{"compound": "HfNb7C6Si2", "space_group": "P3m1", "system": "P substituting for C (site 2 of 6), 16.7% P", "method": "PBEsol", "density of states N(E) averaged over approximately EF ± 0.4 eV [states/eV per atom]": 0.427}
{"compound": "orthorhombic ZrMo2ReS8", "space_group": "Pmm2", "method": "r2SCAN+D3(BJ)", "density of states N(E) averaged over approximately EF ± 0.4 eV [states/eV per atom]": 0.388}
{"compound": "Y2AgNi3Ge4", "space_group": "C222", "system": "Zn substituting for Ge (site 2 of 3), 1 in 12", "method": "HSE06", "density of states N(E) averaged over approximately EF ± 0.4 eV [states/eV per atom]": 0.357}
{"compound": "cubic Mo6PtGa", "space_group": "Pm-3", "method": "PBEsol", "density of states N(E) averaged over approximately EF ± 0.4 eV [states/eV per atom]": 0.677}
{"compound": "trigonal Nb6SnS8", "space_group": "P-3", "system": "neutral O interstitial defect (O_i), 30-atom host supercell", "method": "PBEsol", "density of states N(E) averaged over approximately EF ± 0.4 eV [states/eV per atom]": 0.286}
{"compound": "rhombohedral YGa3", "space_group": "R-3m", "method": "r2SCAN", "density of states N(E) averaged over approximately EF ± 0.4 eV [states/eV per atom]": 0.319}
{"compound": "monoclinic ZrVSe4", "space_group": "P21", "method": "r2SCAN", "density of states N(E) averaged over approximately EF ± 0.4 eV [states/eV per atom]": 0.283, "spin polarisation in the vicinity of the Fermi level [%]": 63.31, "maximum local spin moment [Bohr magnetons]": 1.497}
{"compound": "orthorhombic CaZn", "space_group": "Cmcm", "system": "neutral Zn vacancy defect (VZn), 24-atom host supercell", "method": "HSE06", "density of states N(E) averaged over approximately EF ± 0.4 eV [states/eV per atom]": 0.630}
{"compound": "In3Al5N6P2", "space_group": "P3m1", "system": "neutral In interstitial, 64-atom cell", "method": "r2SCAN", "density of states N(E) averaged over approximately EF ± 0.4 eV [states/eV per atom]": 0.047}
{"compound": "tetragonal ordered In4.5Ga0.5Sn", "space_group": "P4/mmm", "method": "SCAN+rVV10", "density of states N(E) averaged over approximately EF ± 0.4 eV [states/eV per atom]": 0.456}
{"compound": "SnGe13", "space_group": "Imm2", "system": "neutral Ge vacancy (site 1 of 7), 28-atom cell", "method": "LDA", "density of states N(E) averaged over approximately EF ± 0.4 eV [states/eV per atom]": 0.160}
{"compound": "monoclinic Ag3Zn4Al2", "space_group": "C2/m", "system": "Pt on the Ag site (PtAg) (next to 2 Ag, 4 Al and 6 Zn), sublattice concentration 1/12", "method": "PBEsol", "density of states N(E) averaged over approximately EF ± 0.4 eV [states/eV per atom]": 0.293}